DFT results

When the (01-14) surface of InGaAlBiSb2 (P3m1) is calculated with r²SCAN, the surface energy γ is 0.48 J m⁻².
When hexagonal Re<sub>6</sub>OsIr(10-13) (P-6m2) is calculated with r²SCAN, the surface energy γ is 3.45 J m⁻².
When the (025) surface of Cd2In6Sn2AsP9 (P2) is calculated with r2SCAN+rVV10 (remark: may be polar), the surface energy γ is 0.86 J m⁻².
We ran r²SCAN on cubic Nb<sub>13</sub>Ge<sub>3</sub>(211) (Fm-3) and found that its surface energy γ is 2.26 J m⁻².
When the (213) surface of YMnCo4 (I-4m2) is calculated with r²SCAN, the surface energy γ is 2.01 J m⁻².
We ran r²SCAN on monoclinic TiGeF<sub>6</sub>(100) (Cc) and found that its surface energy γ is 0.20 J m⁻².
We ran r²SCAN on tetragonal WRu(100) (P4/mmm) and found that its surface energy γ is 2.98 J m⁻².
When tetragonal Tc<sub>5</sub>Si<sub>3</sub>(001) (I4/mcm) is calculated with GGA-PBEsol, the surface energy γ is 2.43 J m⁻².
We ran r²SCAN on the (001) surface of K7NaNb8O16F16 (Pm) and found that its surface energy γ is 0.42 J m⁻².
We ran r2SCAN+rVV10 on orthorhombic LiSr<sub>2</sub>Ge<sub>3</sub>(011) (Fddd) and found that its surface energy γ is 0.76 J m⁻².
We ran r²SCAN on triclinic HgHf<sub>2</sub>Zr<sub>3</sub>Ta<sub>2</sub>O<sub>16</sub>(-211) (P1) and found that its surface energy γ is 1.12 J m⁻².
When cubic LiPtSe(210) (F-43m) is calculated with r2SCAN+rVV10 (remark: perhaps lowered by a distortion), the surface energy γ is 0.15 J m⁻².
We ran r²SCAN on the (105) surface of Fe5AlSi4 (P4/mmm) (no spin) and found that its surface energy γ is 2.32 J m⁻².
When hexagonal TiReC<sub>2</sub>(20-21) (P6<sub>3</sub>/mmc) is calculated with r²SCAN, the surface energy γ is 2.11 J m⁻².
When the (311) surface of MgAl2O4 spinel (Fd-3m) is calculated with r²SCAN (remark: may be polar), the surface energy γ is 2.04 J m⁻². In the lab, MgAl2O4 (spinel, Fd-3m) shows a mean surface energy of 1.8 J/m² (surface enthalpy, derived indirectly, oxide melt solution calorimetry).
We ran GGA-PBEsol on orthorhombic Fe<sub>2</sub>Al<sub>2</sub>SiB<sub>6</sub>(111) (Cmmm) and found that its surface energy γ is 1.51 J m⁻².